{"formula": "Ti-Nb compound Ti₅Nb", "sg": "P6/mmm", "xc": "HISS", "bulk modulus [GPa]": 145}
{"formula": "magnesium tin sulfide Mg₂SnS₃", "sg": "P3̄m1", "xc": "PET-OMAD-S (machine-learned potential)", "shear modulus (Hill average) [GPa]": 41.27, "Young's modulus (Hill average) [GPa]": 103.4, "elastic constant C11 [GPa]": 116.5, "elastic constant C12 [GPa]": 41.14, "elastic constant C13 [GPa]": 46.35, "elastic constant C33 [GPa]": 126.2}
{"formula": "Tm-In compound Tm₂In", "sg": "P6₃/mmc", "xc": "HSE06", "remark": "doubtful: the cells may be in different spin or electronic states, so their differences needn't come from the stated change", "net magnetic moment [μB/atom]": 1.00}
{"formula": "bismuth niobium oxide BiNbO₄", "sg": "P2/c", "xc": "HSE06", "formation energy [eV/atom]": -2.12}
{"formula": "Bi1 F5 N2", "sg": "Immm", "xc": "rVV10", "remark": "doubtful: the differences between the cells may be largely numerical noise or rounding; without LO-TO splitting", "highest zone-center phonon frequency [cm-1]": 2323}
{"formula": "Hf1 S2 Se2 Ti1", "sg": "P3̄m1", "xc": "r2SCAN+rVV10", "theoretical band gap [eV]": 0.00}
{"formula": "gallium aluminum phosphide Ga₅Al₃P₈", "sg": "R3m", "xc": "HLE16", "hole mass (harmonic mean over directions) [m_e]": 0.373}
{"formula": "Al5 As1 P2 Sb2", "sg": "R3m", "xc": "MACE-MPA-0 (machine-learned potential)", "lowest optical phonon at the zone centre (negative if imaginary) [cm⁻¹]": 44.69}
{"formula": "Bi1 C2 O3", "sg": "C2/m", "case": "-2.4% isotropic strain within the (100) plane", "xc": "HSE06+D3", "volume [Å³/atom]": 13.9}
{"formula": "Bi2 Br1 I1 S2", "sg": "Pmm2", "xc": "HSE06+D3", "remark": "without LO-TO splitting", "highest zone-center phonon frequency [cm-1]": 230}
{"formula": "zirconium vanadium selenide ZrVSe₄", "sg": "C2/m", "xc": "PBEsol+DMFT", "largest lasting moment of a d shell in the paramagnet [μB]": 1.101, "largest instantaneous moment of a d shell [μB]": 2.023, "mass enhancement of the quasiparticles": 1.892}
{"formula": "BaSrZn2", "sg": "P4/mmm", "xc": "r2SCAN", "density of states within about 0.2 eV of the Fermi level [states/eV per atom]": 0.668, "mean Fermi velocity [10⁵ m/s]": 4.957, "Drude plasma energy (mean over directions) [eV]": 4.363, "Drude plasma energy (in the basal plane) [eV]": 4.597, "Drude plasma energy (along c) [eV]": 3.853, "resistivity times mean free path, ρλ (mean over directions) [10⁻¹⁶ Ω m²]": 16.11}
{"formula": "cubic antiperovskite Sr₃SnO", "case": "uniaxial strain ε = +0.8% along [001]", "xc": "r2SCAN", "remark": "without LO-TO splitting", "highest zone-center phonon frequency [cm-1]": 254}
{"formula": "ZrAuCuAl", "sg": "F-43m", "xc": "r2SCAN", "density of states within about 0.2 eV of the Fermi level [states/eV per atom]": 0.330, "mean Fermi velocity [10⁵ m/s]": 6.852, "Drude plasma energy (mean over directions) [eV]": 5.254, "resistivity times mean free path, ρλ (mean over directions) [10⁻¹⁶ Ω m²]": 13.51}
{"formula": "francium sodium aluminum fluoride Fr₂NaAlF₆", "sg": "Fm3̄m", "xc": "PBEsol", "lowest optical phonon at the zone centre (negative if imaginary) [cm⁻¹]": 64.95, "mean electronic relative permittivity": 2.445, "long-wavelength refractive index (mean over directions)": 1.564, "birefringence (extraordinary less ordinary index)": 0.000}
{"formula": "Zn-Sn compound ZnSn₂", "sg": "Fm3̄m", "xc": "r2SCAN+rVV10", "theoretical band gap [eV]": 0.00}
{"formula": "cesium calcium manganese bromide Cs₂CaMnBr₆", "sg": "P3̄m1", "xc": "LDA", "theoretical band gap [eV]": 1.71}
{"formula": "Mg6SeS5", "sg": "P-62m", "xc": "r2SCAN+D4", "static dielectric constant": 13.2}
{"formula": "niobium vanadium selenide NbVSe₅", "sg": "Pnma", "xc": "PBEsol", "volume [Å³/atom]": 31.6}
{"formula": "magnesium cadmium mercury selenide Mg₂CdHgSe₄", "sg": "I4̄", "xc": "HSE06", "formation energy [eV/atom]": -0.97}
{"formula": "magnesium hafnium nitride MgHfN₂", "sg": "R3̄m", "xc": "PET-OMAD-S+D3(BJ) (machine-learned potential)", "volume [Å³/atom]": 10.8}
{"formula": "BSF", "sg": "P3m1", "xc": "HSE06+D3(BJ)", "theoretical band gap [eV]": 5.03}
{"formula": "Ca1 Cl6 Rb1 Sb1", "sg": "P312", "xc": "r2SCAN0", "theoretical smallest direct gap [eV]": 5.355}
{"formula": "Nb-Al compound Nb₂Al₃", "sg": "P4/m", "xc": "r2SCAN-L", "formation energy [eV/atom]": -0.37}